According to r2SCAN with HSE06 band edges, the oxygen self-interstitial (O(i)) in monoclinic AlV3O9 [C2/c, no. 15] has a no. of unpaired electrons for defect charge +2 of 0.00, a no. of unpaired electrons for defect charge +1 of 1, a no. of unpaired electrons for defect charge 0 of 0.00 and a no. of unpaired electrons for defect charge -2 of 0.00.
At the r2SCAN with HSE06 band edges level, a missing cadmium atom (VCd) in rhombohedral CdGa4As4Se [R3m, no. 160] (remark: further charges may be stable) shows a no. of unpaired electrons for defect charge -1 of 1 and a no. of unpaired electrons for defect charge -2 of 0.00.
According to r2SCAN with HSE06 band edges, a nitrogen-on-oxygen substitution (NO) in monoclinic monocalcium gallate (reduced coordinates (0.14, 0.74, 0.07), position 4e) has a no. of unpaired electrons for defect charge +3 of 2, a no. of unpaired electrons for defect charge +2 of 1, a no. of unpaired electrons for defect charge +1 of 0.00, a no. of unpaired electrons for defect charge 0 of 1 and a no. of unpaired electrons for defect charge -1 of 0.00.
According to r2SCAN with HSE06 band edges, a missing magnesium atom (VMg) in rhombohedral ordered Mg0.5Cd0.5O [R3m, no. 160] has a no. of unpaired electrons for defect charge +2 of 2, a no. of unpaired electrons for defect charge +1 of 1, a no. of unpaired electrons for defect charge 0 of 0.00, a no. of unpaired electrons for defect charge -1 of 1 and a no. of unpaired electrons for defect charge -2 of 0.00.
According to r2SCAN with HSE06 band edges, a fluorine-on-oxygen substitution (FO) in cubic Ba2PtZrO6 [Fm-3m, no. 225] has a no. of unpaired electrons for defect charge +1 of 0.00, a no. of unpaired electrons for defect charge 0 of 1 and a no. of unpaired electrons for defect charge -1 of 0.00.
According to r2SCAN+rVV10 with HSE06 band edges, an arsenic-on-selenium substitution (AsSe) in monoclinic HfSe3 (hafnium triselenide) [P2_1/m, no. 11] (reduced coordinates (0.61, 0.25, 0.83), position 2e) has a no. of unpaired electrons for defect charge +1 of 0.00, a no. of unpaired electrons for defect charge 0 of 1 and a no. of unpaired electrons for defect charge -1 of 0.00.
At the r2SCAN with HSE06 band edges level, a copper-on-tantalum substitution (CuTa) in B-tantalum(V) oxide [C2/c, no. 15] (remark: further charges may be stable) shows a no. of unpaired electrons for defect charge +3 of 3, a no. of unpaired electrons for defect charge +1 of 1, a no. of unpaired electrons for defect charge -2 of 2, a no. of unpaired electrons for defect charge -3 of 1 and a no. of unpaired electrons for defect charge -4 of 0.00.
According to r2SCAN+rVV10 with HSE06 band edges, C on N's site in Li(NH3)BH4 [Pnma] has a no. of unpaired electrons for defect charge +1 of 0.00, a no. of unpaired electrons for defect charge 0 of 1 and a no. of unpaired electrons for defect charge -1 of 0.00.
At the r2SCAN with HSE06 band edges level, Al on Mg's site in Mg3WN4 [Pmn21] (site 4b at 0.25 0.33 0.5) (remark: further charges may be stable) shows a no. of unpaired electrons for defect charge +1 of 0.00 and a no. of unpaired electrons for defect charge 0 of 1.
According to r2SCAN+rVV10 with HSE06 band edges, a silicon-on-nitrogen substitution (SiN) in h-boron nitride has a no. of unpaired electrons for defect charge +3 of 0.00, a no. of unpaired electrons for defect charge +1 of 0.00, a no. of unpaired electrons for defect charge 0 of 1 and a no. of unpaired electrons for defect charge -1 of 0.00.
At the r2SCAN with HSE06 band edges level, a missing sulfur atom (VS) in vysotskite (palladium monosulfide) (remark: further charges may be stable) shows a no. of unpaired electrons for defect charge +2 of 0.00, a no. of unpaired electrons for defect charge +1 of 1 and a no. of unpaired electrons for defect charge 0 of 0.00.
At the r2SCAN with HSE06 band edges level, an aluminum-on-boron substitution (AlB) in rhombohedral CoBO3 [R-3c, no. 167] shows a no. of unpaired electrons for defect charge +1 of 1, a no. of unpaired electrons for defect charge 0 of 0.00 and a no. of unpaired electrons for defect charge -1 of 3.